First-principles data

| compound | space group | system | theory | result |
|---|---|---|---|---|
| TiSnGe2Te2 | No. 99 | -1.2% uniaxial strain parallel to [001] | hybrid DFT (HSE06) | lowest Γ-point phonon frequency excluding acoustic modes (imaginary reported as negative) 35.13 cm^-1 |
| InNaGeF6 | No. 149 | - | DFT (r2SCAN) | lowest Γ-point phonon frequency excluding acoustic modes (imaginary reported as negative) 38.65 cm^-1; mean electronic dielectric constant ε_∞ 2.313; isotropically averaged refractive index n(λ → ∞) 1.521; birefringence Δn (n_e − n_o) 0.019 |